B0.967In0.033P [P63mc], random alloy | r²SCAN | ΔH$_f$ -0.40 eV/atom